DFT results

Within PBE+D3(BJ), CdSn₃O₄ in #25 (under 3 GPa) (remark: doubtful) is found to have a density of states within about 0.2 eV of the Fermi level of 0.110 states/eV per atom.
Tm2NiIn8 in P4/mmm was studied in GGA-PBE, where its formation energy equals -0.30 eV/atom.
VW2NbS8 in P3m1 (+2.25% biaxial strain in the (0001) plane, other dimensions held) was studied in vdW-DF2, where its largest spin moment on one atom equals 0.884 μB.
Within SCAN, IrNiGeSi in #6 (biaxially strained by -1.5% in the (001) plane) is found to have a theoretical band gap of 0.00 eV.
Within GGA-PBEsol, TiCo in P4/nmm is found to have a volume of 13.0 Å³/atom.
LaPrCF in #160 was studied in LDA, where its density of states at the Fermi level equals 3.292 states/eV per atom, its mean Fermi velocity equals 0.631 10⁵ m/s, its spin polarisation near the Fermi level equals 87.56 % and its largest spin moment on one atom equals 1.839 μB.
Cs₃BrI₂ in #12 (biaxially strained by +1% in the (010) plane) was studied in HSE06@PBE, where its theoretical band gap equals 4.85 eV.
Within LDA (VWN), ScSbSe₂Te in #160 is found to have a mean electron effective mass of 1.30 m_e.